Calculated properties

| Formula | Symmetry | System | Theory | Remark | Shortest B-As bond length at the B core [Å] | Largest B–As bond distance at the B core [Å] | B–B bond distance in the B core [Å] |
|---|---|---|---|---|---|---|---|
| BAs | F-43m | perfect 60° dislocation, Burgers vector 1/2⟨110⟩, line along ⟨110⟩, glide plane (111), core structure: glide set, with a 5/7 ring and a single period, dipole array with cores 17 Å apart | r²SCAN | not checked against measurements; the cell has little or no gap, so it may not be converged | 1.98 | 2.27 | 1.67 |